Computed values

Within r2SCAN, Pd2InGe (P21/m) is found to have an absorptive part of the interband relative permittivity at 3 eV of 9.8 and an absorptive part of the interband relative permittivity at 5 eV of 6.6.
Mg5InGa (P4/mmm) was studied in r2SCAN, where its absorptive part of the interband relative permittivity at 3 eV equals 9.9 and its absorptive part of the interband relative permittivity at 5 eV equals 1.5.
Within r2SCAN, B2 Ni2 Ta1 (Cmc2_1, no. 36) is found to have an absorptive part of the interband relative permittivity at 3 eV of 15 and an absorptive part of the interband relative permittivity at 5 eV of 9.5.
B1 Mn4 Y1 (P6/mmm, no. 191) was studied in r2SCAN, where its absorptive part of the interband relative permittivity at 0.5 eV equals 54, its absorptive part of the interband relative permittivity at 0.75 eV equals 40, its absorptive part of the interband relative permittivity at 1 eV equals 38, its absorptive part of the interband relative permittivity at 1.25 eV equals 25, its absorptive part of the interband relative permittivity at 1.5 eV equals 20 and its absorptive part of the interband relative permittivity at 2 eV equals 19.
Within r2SCAN, Fe4 Ga1 Y1 (F-43m, no. 216) is found to have an absorptive part of the interband relative permittivity at 3 eV of 13 and an absorptive part of the interband relative permittivity at 5 eV of 10.
TbNiSi2 (Cmcm) was studied in r2SCAN, where its absorptive part of the interband relative permittivity at 3 eV equals 14 and its absorptive part of the interband relative permittivity at 5 eV equals 9.4.
Within r2SCAN, Al1 Au3 Hf1 (Pm-3m, no. 221) is found to have an absorptive part of the interband relative permittivity at 0.5 eV of 92, an absorptive part of the interband relative permittivity at 0.75 eV of 50, an absorptive part of the interband relative permittivity at 1 eV of 47, an absorptive part of the interband relative permittivity at 1.25 eV of 34, an absorptive part of the interband relative permittivity at 1.5 eV of 18 and an absorptive part of the interband relative permittivity at 2 eV of 9.9.
Within r2SCAN, Co12 P7 Yb2 (P-6, no. 174) is found to have an absorptive part of the interband relative permittivity at 0.5 eV of 54, an absorptive part of the interband relative permittivity at 0.75 eV of 38, an absorptive part of the interband relative permittivity at 1 eV of 34, an absorptive part of the interband relative permittivity at 1.25 eV of 30, an absorptive part of the interband relative permittivity at 1.5 eV of 27 and an absorptive part of the interband relative permittivity at 2 eV of 22.
Ca4PdPt (P4/mmm) was studied in r2SCAN, where its absorptive part of the interband relative permittivity at 3 eV equals 3.3 and its absorptive part of the interband relative permittivity at 5 eV equals 3.6.
Within r2SCAN, W5Si3 (I4/mcm) is found to have an absorptive part of the interband relative permittivity at 0.5 eV of 77, an absorptive part of the interband relative permittivity at 0.75 eV of 68, an absorptive part of the interband relative permittivity at 1 eV of 62, an absorptive part of the interband relative permittivity at 1.25 eV of 43, an absorptive part of the interband relative permittivity at 1.5 eV of 34 and an absorptive part of the interband relative permittivity at 2 eV of 22.
Within r2SCAN, Co4 Ir1 Nb1 (F-43m, no. 216) is found to have an absorptive part of the interband relative permittivity at 3 eV of 21 and an absorptive part of the interband relative permittivity at 5 eV of 9.2.
Within r2SCAN, Fe1 Ir4 Rh4 (I4/mmm, no. 139) is found to have an absorptive part of the interband relative permittivity at 3 eV of 17 and an absorptive part of the interband relative permittivity at 5 eV of 5.3.
Within r2SCAN, Hf1 Si2 Ta2 Zr1 (I4mm, no. 107) is found to have an absorptive part of the interband relative permittivity at 0.5 eV of 40, an absorptive part of the interband relative permittivity at 0.75 eV of 30, an absorptive part of the interband relative permittivity at 1 eV of 31, an absorptive part of the interband relative permittivity at 1.25 eV of 29, an absorptive part of the interband relative permittivity at 1.5 eV of 27 and an absorptive part of the interband relative permittivity at 2 eV of 21.
Pd5AlSb (P4/mmm) was studied in r2SCAN, where its absorptive part of the interband relative permittivity at 0.5 eV equals 41, its absorptive part of the interband relative permittivity at 0.75 eV equals 68, its absorptive part of the interband relative permittivity at 1 eV equals 68, its absorptive part of the interband relative permittivity at 1.25 eV equals 38, its absorptive part of the interband relative permittivity at 1.5 eV equals 23 and its absorptive part of the interband relative permittivity at 2 eV equals 15.
Within r2SCAN, Hf5MoRu4 (P4/mmm) is found to have an absorptive part of the interband relative permittivity at 0.5 eV of 45, an absorptive part of the interband relative permittivity at 0.75 eV of 28, an absorptive part of the interband relative permittivity at 1 eV of 18, an absorptive part of the interband relative permittivity at 1.25 eV of 20, an absorptive part of the interband relative permittivity at 1.5 eV of 25 and an absorptive part of the interband relative permittivity at 2 eV of 25.
Al5 Zr3 (Cmcm, no. 63) was studied in r2SCAN, where its absorptive part of the interband relative permittivity at 0.5 eV equals 55, its absorptive part of the interband relative permittivity at 0.75 eV equals 42, its absorptive part of the interband relative permittivity at 1 eV equals 32, its absorptive part of the interband relative permittivity at 1.25 eV equals 25, its absorptive part of the interband relative permittivity at 1.5 eV equals 22 and its absorptive part of the interband relative permittivity at 2 eV equals 18.
Sr2Au3Zn6 (P-62m) was studied in r2SCAN, where its absorptive part of the interband relative permittivity at 3 eV equals 6.8 and its absorptive part of the interband relative permittivity at 5 eV equals 4.2.
Within r2SCAN, divanadium hydride (V2H) (I4_1/amd, no. 141) is found to have an absorptive part of the interband relative permittivity at 0.5 eV of 46, an absorptive part of the interband relative permittivity at 0.75 eV of 27, an absorptive part of the interband relative permittivity at 1 eV of 26, an absorptive part of the interband relative permittivity at 1.25 eV of 28, an absorptive part of the interband relative permittivity at 1.5 eV of 28 and an absorptive part of the interband relative permittivity at 2 eV of 24.
Cu2 Hf1 P2 (P-3m1, no. 164) was studied in r2SCAN, where its absorptive part of the interband relative permittivity at 3 eV equals 18 and its absorptive part of the interband relative permittivity at 5 eV equals 9.6.
Within r2SCAN, Li1 Sn1 Tm1 (P6_3mc, no. 186) is found to have an absorptive part of the interband relative permittivity at 3 eV of 10 and an absorptive part of the interband relative permittivity at 5 eV of 8.8.
Within r2SCAN, C4 Sc1 Zr3 (P2/c, no. 13) is found to have an absorptive part of the interband relative permittivity at 3 eV of 8.3 and an absorptive part of the interband relative permittivity at 5 eV of 7.7.
Within r2SCAN, Al1 Se4 Y5 (I4/m, no. 87) is found to have an absorptive part of the interband relative permittivity at 3 eV of 6.9 and an absorptive part of the interband relative permittivity at 5 eV of 5.4.
Within r2SCAN, Cu8 In3 Zr1 (P3m1, no. 156) is found to have an absorptive part of the interband relative permittivity at 3 eV of 11 and an absorptive part of the interband relative permittivity at 5 eV of 7.0.
Within r2SCAN, Co1 Ru3 Y2 (R-3m, no. 166) is found to have an absorptive part of the interband relative permittivity at 0.5 eV of 67, an absorptive part of the interband relative permittivity at 0.75 eV of 59, an absorptive part of the interband relative permittivity at 1 eV of 54, an absorptive part of the interband relative permittivity at 1.25 eV of 58, an absorptive part of the interband relative permittivity at 1.5 eV of 50 and an absorptive part of the interband relative permittivity at 2 eV of 31.
Within r2SCAN, Co1 Pt1 (Pmma, no. 51) is found to have an absorptive part of the interband relative permittivity at 3 eV of 15 and an absorptive part of the interband relative permittivity at 5 eV of 6.8.
Within r2SCAN+rVV10, Eu1 P1 Sn1 (P4/nmm, no. 129) is found to have an absorptive part of the interband relative permittivity at 0.5 eV of 30, an absorptive part of the interband relative permittivity at 0.75 eV of 31, an absorptive part of the interband relative permittivity at 1 eV of 20, an absorptive part of the interband relative permittivity at 1.25 eV of 13, an absorptive part of the interband relative permittivity at 1.5 eV of 7.6 and an absorptive part of the interband relative permittivity at 2 eV of 7.7.
B1 Co4 Pr1 (P6/mmm, no. 191) was studied in r2SCAN, where its absorptive part of the interband relative permittivity at 0.5 eV equals 86, its absorptive part of the interband relative permittivity at 0.75 eV equals 56, its absorptive part of the interband relative permittivity at 1 eV equals 43, its absorptive part of the interband relative permittivity at 1.25 eV equals 32, its absorptive part of the interband relative permittivity at 1.5 eV equals 31 and its absorptive part of the interband relative permittivity at 2 eV equals 23.
Within r2SCAN, C2 Nb2 Zr1 (Immm, no. 71) is found to have an absorptive part of the interband relative permittivity at 0.5 eV of 40, an absorptive part of the interband relative permittivity at 0.75 eV of 24, an absorptive part of the interband relative permittivity at 1 eV of 23, an absorptive part of the interband relative permittivity at 1.25 eV of 20, an absorptive part of the interband relative permittivity at 1.5 eV of 18 and an absorptive part of the interband relative permittivity at 2 eV of 17.
Within r2SCAN, Al2 Ir1 Mn1 (I4/mmm, no. 139) is found to have an absorptive part of the interband relative permittivity at 0.5 eV of 24, an absorptive part of the interband relative permittivity at 0.75 eV of 29, an absorptive part of the interband relative permittivity at 1 eV of 23, an absorptive part of the interband relative permittivity at 1.25 eV of 20, an absorptive part of the interband relative permittivity at 1.5 eV of 19 and an absorptive part of the interband relative permittivity at 2 eV of 20.
Au1 In2 La1 (I4/mmm, no. 139) was studied in r2SCAN, where its absorptive part of the interband relative permittivity at 3 eV equals 7.6 and its absorptive part of the interband relative permittivity at 5 eV equals 6.1.
La2 N1 O1 (P-3m1, no. 164) was studied in r2SCAN, where its absorptive part of the interband relative permittivity at 0.5 eV equals 0.00, its absorptive part of the interband relative permittivity at 0.75 eV equals 0.15, its absorptive part of the interband relative permittivity at 1 eV equals 0.60, its absorptive part of the interband relative permittivity at 1.25 eV equals 1.7, its absorptive part of the interband relative permittivity at 1.5 eV equals 3.0 and its absorptive part of the interband relative permittivity at 2 eV equals 4.4.
Within r2SCAN+rVV10, As4 Ba2 Sn1 Zn2 (C2/m, no. 12) is found to have an absorptive part of the interband relative permittivity at 3 eV of 14 and an absorptive part of the interband relative permittivity at 5 eV of 9.0.